DFT (r2SCAN) gives an O atom (bonded to 3 Ga; 2.37 Å from the defect) at an O vacancy (charge +2; the missing O was bonded to 3 Ga; nearest metals Ga at 2.4 Å, Ga at 2.4 Å, Ga at 3.0 Å, Ga at 3.2 Å and Ga at 3.5 Å) in Ga2O3 in the amorphous phase (remark: not checked against measurements; a learned potential made the glass; includes a lasting rearrangement of the glass; without the cell's charged background, about 0.2 eV higher per unit of positive charge; with the core hole its sign may differ) an initial-state O 1s binding-energy shift (relative to its element's mean in the defect-free film) of 0.53 eV and an initial-state O 1s binding-energy shift (relative to the same atom without the defect) of 0.43 eV.

DFT (r2SCAN) gives an O atom (bonded to 1 In, 1 Ga and 1 Zn; 3.64 Å from the defect) at interstitial H (charge -1; as a hydroxyl; nearest metals Ga at 2.4 Å, In at 2.6 Å, In at 2.6 Å, Zn at 3.0 Å and Ga at 3.2 Å) in melt-quenched amorphous InGaZnO4 (quench rate 270 K/ps) (remark: not checked against measurements; a learned potential made the glass; it may ionize in a larger cell; metals trap two of the electrons, and in HSE06 such forms are almost never as stable as charge +1; includes a lasting rearrangement of the glass; without the cell's charged background, about 0.2 eV higher per unit of positive charge; with the core hole its sign may differ) an initial-state O 1s binding-energy shift (relative to its element's mean in the defect-free film) of 0.19 eV and an initial-state O 1s binding-energy shift (relative to the same atom without the defect) of 0.35 eV.